Calculated properties

adsorbate-free GaN(10-10) at an in-plane lattice strain of −1.5%, reaction NH3(g) → NH2* + H* (dissociative adsorption; NH2 goes to the Ga atom and H to the N atom) at two bonded surface atoms (bare Ga and bare N), slab model with a 1.28 nm² lateral cell by r²SCAN+rVV10 -> N-Ga distance at the transition state (a bond that the reaction forms) 1.97 Å, H-N distance at the transition state (a bond that the reaction forms) 1.39 Å, N-H distance at the transition state (a bond that the reaction breaks) 1.28 Å, lower bound on the transition state's imaginary frequency 1392 cm-1